DFT results

| Crystal | Space group | System | Functional | Remark | Diffusion activation energy at constant vacancy concentration [eV] |
|---|---|---|---|---|---|
| tetragonal TiAl3 | #139 | Zn diffusing by the vacancy mechanism, on Al's site, paired with a vacancy of Al | r2SCAN meta-GGA | this method missed its lab check; an upper bound | 0.97 |